Simulation summary

With DFT (r2SCAN), we obtain for the (201) surface of Pr4As3Se in Cmmm a workfunction of 3.20 eV.